DFT results

Compound	Space group	System	Method	Remark	Result
adsorbate-free Ru (0001) facet	-	C atom (bonded to H and 2 C, and to Ru of the surface; one of 4 alike) of intact adsorbed MgCp2, at a coverage of 0.99/nm²	r2SCAN ΔSCF on r2SCAN+rVV10 geometries	not checked against measurements; partly dissociated, with a bond stretched by over 18%	core-level C 1s binding-energy shift (relative to C bonded to H, 2 C and Mg in gaseous MgCp2, after adding the adsorbate-free surface's work function) -0.89 eV; initial-state part of the C 1s shift (relative to C bonded to H, 2 C and Mg in gaseous MgCp2, after adding the adsorbate-free surface's work function) 1.84 eV; final-state (screening) part of the C 1s shift (relative to C bonded to H, 2 C and Mg in gaseous MgCp2, after adding the adsorbate-free surface's work function) -2.73 eV
supported Al cluster of 3 atoms on α-SiO2(101) (cristobalite) with 4.9 single SiOH/nm²	-	minimum-energy configuration found, non-reacted with the surface	rev-vdW-DF2	the same calculation in r2SCAN+rVV10 missed its lab check; rests on an intact structure that is metastable against reacting with the surface	binding energy per atom against isolated adatoms (positive if bound) 0.89 eV; energy to detach one atom as an isolated adatom 1.74 eV; energy per atom relative to the bulk metal 1.76 eV; binding energy per atom against free atoms (positive if bound) 1.59 eV
GaP	P63mc, #186	glide on (0001) with slip vector 1/3[1-100], glide set	LDA on r2SCAN geometries	not checked against measurements	unstable stacking fault energy (relaxed only along the normal) 1463 mJ/m²; fault energy after the whole slip (relaxed only along the normal) -26.5 mJ/m²
the gas-phase dissociative ionization e⁻ + ZrH2Cl2 → ZrH2Cl⁺ + Cl + 2 e⁻	-	-	CCSD(T)//ωB97X-D3(BJ)	not checked against measurements	thermochemical threshold energy at 0 K 12.71 eV
bilayer ZrSe2 in antiparallel alignment as it slides from the AbC AcB to the AbC BaC configuration	-	registry given bottom first, anions in caps	optB86b-vdW	not checked against measurements; sensitive to the choice of valence shells	interlayer binding energy 21.52 meV/Å²; sliding barrier 13.03 meV per unit cell; sliding barrier per area 1.062 meV/Å²; peak interlayer shear stress 246 MPa
dissociation step Mo(CO)3(ad) → Mo(CO)2(ad) + CO(ad) on β-Mo2N(001) with mixed Mo/N termination	-	-	harmonic transition-state theory on rev-vdW-DF2	this method missed its lab check on barriers; the surface itself rearranges; the saddle has no imaginary mode on a rigid slab	log10 of the backward rate constant in s⁻¹ (300 °C, per site at unit coverages) 3.9
a single Cu adatom on Mo(110) with Au in a quarter of its top layer	-	-	transition-state theory on r2SCAN+rVV10	not checked against measurements; the added element's arrangement is assumed; the prefactor is assumed, and may be tenfold off	rate per path of exchange with a surface atom (25 °C) 8600 s⁻¹; rate per path of exchange with a surface atom (100 °C) 420000 s⁻¹; rate per path of exchange with a surface atom (250 °C) 3.5e+07 s⁻¹; rate per path of exchange with a surface atom (400 °C) 4.1e+08 s⁻¹
Pt3Al	P4/mbm, #127	geometry optimized at the r²SCAN level	DFT-PBEsol	-	product ρλ of resistivity and mean free path (constant mean free path, along a) 13.0 ×10⁻¹⁶ Ω m²; product ρλ of resistivity and mean free path (constant mean free path, along c) 19.2 ×10⁻¹⁶ Ω m²; product ρλ of resistivity and mean free path (constant mean free path, from the conductivity's mean over directions) 14.5 ×10⁻¹⁶ Ω m²
amorphous HfO2 surface with OH groups at a density of 6.7 nm⁻², following the adsorption step Ru(DMBD)(CO)3 → Ru(DMBD)(CO)2* + CO	-	H2 adsorbed, A = 1.19 nm² per cell	transition-state theory on ωB97M-V//r2SCAN+rVV10	not checked against measurements; one patch of a glass that a learned potential made; the precursor's own reaction is doubtful	log10 of the rate constant of molecular desorption in s⁻¹ (150 °C) 12.9; log10 of the rate constant of molecular desorption in s⁻¹ (250 °C) 12.9; log10 of the rate constant of molecular desorption in s⁻¹ (350 °C) 12.9; log10 of the rate constant of molecular desorption in s⁻¹ (450 °C) 12.9
W(110) with 0.9 Cl per nm² on its terrace	-	etch step *WCl + *Cl → WCl2(g) (the W is an adatom, and takes Cl from the terrace), 1.13 nm² cell	transition-state theory on rev-vdW-DF2//r2SCAN+rVV10	not checked against measurements; a higher saddle may lie on the way; the products lie above the transition state	log10 of the rate constant of crossing the barrier in s⁻¹ (25 °C) 1.4; log10 of the rate constant of crossing the barrier in s⁻¹ (250 °C) 6.2; log10 of the rate constant of crossing the barrier in s⁻¹ (600 °C) 8.7
dissociative ionization of gaseous SnCl2(C2H4) to SnCl2⁺ + C2H4 + 2e⁻ by electron impact	-	-	r2SCAN-D4//ωB97X-D3(BJ)	not checked against measurements	thermochemical threshold energy at 0 K 10.18 eV
Ru2B3	P63/mmc	-	RPBE + Boltzmann transport	the same calculation in r2SCAN missed its lab check	phonon-limited resistivity at 373 K (along a) 6.35 μΩ cm; phonon-limited resistivity at 373 K (along c) 12.7 μΩ cm; phonon-limited resistivity at 373 K (averaged over directions) 7.62 μΩ cm
bare AlN(10-10)	-	surface Al atom (bonded to 3 N; 0.9 Å below the adsorbate-free surface's top heavy atom) beside reacted NF3 (split into N (on N) and 3 × F (on Al)), coverage 1.08 per nm²	r2SCAN ΔSCF on r2SCAN+rVV10 geometries	its lab check passed, but had no case like this; other products may be lower	core-level Al 2p3/2 binding-energy shift (relative to the substrate's own line) 0.70 eV; initial-state part of the Al 2p3/2 shift (relative to the substrate's own line) 0.55 eV; final-state (screening) part of the Al 2p3/2 shift (relative to the substrate's own line) 0.15 eV
Zr-substituted wurtzite GaN (cation-site fraction 6.25%) with compensating cation vacancies (cation-site fraction 2.08%)	-	zero external stress, random alloy modelled by one Ga44Zr3N48 SQS, no domain walls	DFT-PBEsol	not checked against measurements	piezoelectric constant e33 0.90 C/m²; piezoelectric constant e31 -0.39 C/m²; piezoelectric constant e15 -0.30 C/m²; piezoelectric constant e31,f of a clamped film -0.65 C/m²
hexagonal La2O3	P-3m1, #164	defect pair of N at the O position and N at the O position, lowest-energy configuration for each charge state	DD-r2SCAN	the supercell may bias an open shell's anisotropy; not checked against measurements	slope of the formation energy with tensile biaxial strain in the (001) plane (charge +3, Fermi level at the valence band top) 20 meV/%; slope of the formation energy with tensile strain under uniaxial stress along [100] (charge +3, Fermi level at the valence band top, minimum over orientations) -35 meV/%; slope of the formation energy with tensile strain under uniaxial stress along [100] (charge +3, Fermi level at the valence band top, maximum over orientations) 73 meV/%
the gas-phase dissociative ionization e⁻ + GeH2(NMe2)2 → GeH2(NMe2)⁺ + NMe2 + 2 e⁻	-	-	PBE0-D3(BJ)//ωB97X-D3(BJ)	not checked against measurements	thermochemical threshold energy at 0 K 9.32 eV
a-InGaZnO4 at a low density of 4.75 g/cm³	-	O atom (bonded to 1 In and 2 Zn; 3.06 Å from the defect) at an O vacancy holding two H (charge 0; as two H on metals; the missing O was bonded to 2 In and 1 Zn; nearest metals In at 2.1 Å, In at 2.5 Å, Zn at 2.5 Å, Zn at 2.6 Å and Zn at 3.7 Å)	LAK on r2SCAN geometries	such values missed their lab check; a learned potential made the glass	quadrupole coupling C_Q of ¹⁷O 4.84 MHz
CdTe	-	-	PBEsol (partly with r2SCAN force constants)	-	highest phonon frequency 4.87 THz; direction-averaged slow transverse sound speed 1.49 km/s; direction-averaged fast transverse sound speed 1.81 km/s; direction-averaged longitudinal sound speed 3.26 km/s
c-ZrO2 (111) slab in vacuum (Fm-3m, 5 cation layers)	-	at -3% biaxial strain, bare, held to its symmetry	one-shot HSE06 on r2SCAN+rVV10 orbitals and geometries	not checked against measurements; keeps its phase only while its symmetry is held; the k-mesh can miss a band edge	electron affinity (from the bulk band edge, mean of both faces) 3.00 eV
CN⁺ + H dissociation pathway of isolated HNC⁺	-	parent molecule: hydrogen isocyanide	ωB97M-V//ωB97X-D3(BJ)	not checked against measurements	dissociation energy at 0 K 6.76 eV
amorphous silicon nitride with 20 at.% incorporated H (SiN:H, simulated as Si44N62H26)	-	reaction Si-H + CH3OH → Si-OCH3 + H2 of one molecule with one Si-H bond, one site selected for low final-state energy, d(Si–H) = 1.49 Å, attacked Si with 1 H and 3 N neighbors, leaving H with 1 Si	r2SCAN on r2SCAN+rVV10 geometries	barely checked against measurements; the glass is a bond-switching model; probably about 0.2 eV too low, to judge by coupled cluster on molecules	transition-state energy (relative to the free gas and the empty glass) 1.79 eV; activation barrier (from the molecule's lowest state beside the bond) 2.13 eV
nitrogen vacancy with added sulfur near the interface between Si3N4 and (001) silicon	-	at a depth of 0.1 Å in the Si from interface 1	hybrid DFT (HSE06)	one site in one model	net spin moment (charge state +1) 0.00 μB; length of the S atom's shortest bond, to Si (charge state +1) 2.208 Å; intrinsic atomic orbital (IAO) charge of the S atom (charge state +1) -0.27 e
Cu	Fm-3m, #225	pair of substitutional Cl and P atoms on the Cu sublattice, separated by 3.65 Å, their lattice sites by 3.57 Å, 4 host atoms adjacent to both, 108-site supercell	DFT (r2SCAN)	-	change in the relaxation volume on pairing 0.1 Å³; largest displacement of a host atom 0.10 Å; Bader charge of Cl -0.61 e; shortest Cl-Cu distance 2.55 Å; displacement of Cl off the lattice site 0.11 Å; Bader charge of P -0.60 e
gaseous [GaF3]2	-	name: gallium trifluoride dimer	B2GP-PLYP-D3(BJ)//ωB97X-D3(BJ)	not checked against measurements	adiabatic ionization energy 13.42 eV; vertical electron affinity 0.95 eV; adiabatic electron affinity (the anion is rearranged) 2.31 eV; anion vertical detachment energy (the anion is rearranged) 5.17 eV
neutral Cr atom interacting with a neutral Lu atom in vacuum	-	lowest-energy electronic state found	scalar-relativistic r2SCAN	-	highest occupied orbital energy (1.3 Å apart) -3.09 eV; highest occupied orbital energy (1.4 Å apart) -2.68 eV; highest occupied orbital energy (1.5 Å apart) -3.18 eV; highest occupied orbital energy (1.6 Å apart) -3.42 eV; highest occupied orbital energy (1.8 Å apart) -3.47 eV; highest occupied orbital energy (2 Å apart) -3.01 eV
gas-phase reaction SiCl(CH3)3 + N2H4 → SiCl(CH3)2(NHNH2) + CH4	-	-	transition-state theory with Eckart tunneling on PBE0-D3(BJ)//ωB97X-D3(BJ)	the same calculation in ωB97M-V missed its lab check on rates	log10 of the rate constant in cm³ molecule⁻¹ s⁻¹ (100 °C, high-pressure limit) -43.0; log10 of the rate constant in cm³ molecule⁻¹ s⁻¹ (200 °C, high-pressure limit) -37.2; log10 of the rate constant in cm³ molecule⁻¹ s⁻¹ (300 °C, high-pressure limit) -33.2; log10 of the rate constant in cm³ molecule⁻¹ s⁻¹ (400 °C, high-pressure limit) -30.4
gas-phase dissociation IrMeF3 → IrF3 + CH3	-	-	CCSD(T)//ωB97X-D3(BJ)	not checked against measurements; a ground state's spin is unsure	bond dissociation energy at 0 K 2.11 eV
gaseous Ga(CF3)3	-	name: tris(trifluoromethyl)gallium	ωB97M-V//ωB97X-D3(BJ)	-	root-mean-square radius of the extra electron's orbital in the relaxed anion 1.8 Å
the Σ7 (21-30) twin boundary in WC-type MoP	-	-	DFT (r2SCAN)	-	radius of the largest interstitial hole, to the nearest nucleus 2.11 Å
Re2Al	I4/mmm, #139	O in an interstitial position	DFT-PBEsol	not checked against measurements	formation energy relative to that of O's most stable site (extreme Re-rich limit, where a native defect costs no energy) 0.00 eV; formation energy relative to that of O's most stable site (extreme Al-rich limit, where a native defect costs no energy) 0.00 eV; formation energy relative to that of O's most stable site (chemical potentials midway between their two extremes) 0.00 eV
a-InZnO (In:Zn = 1:3)	-	Zn atom (bonded to 4 O; 2.91 Å from the defect) at interstitial H (charge -1; as a hydroxyl; nearest metals Zn at 2.6 Å, In at 2.7 Å, In at 2.8 Å, Zn at 2.9 Å and Zn at 2.9 Å)	LAK on r2SCAN geometries	such values missed their lab check; a learned potential made the glass; it may ionize in a larger cell; metals trap two of the electrons, and in HSE06 such forms are almost never as stable as charge +1	quadrupole coupling C_Q of ⁶⁷Zn -18.0 MHz
gas-phase dissociative electron attachment e⁻ + SiH2MeCl → SiHMeCl⁻ + H	-	-	PBE0-D3(BJ)//ωB97X-D3(BJ)	not checked against measurements	thermochemical threshold energy at 0 K 2.21 eV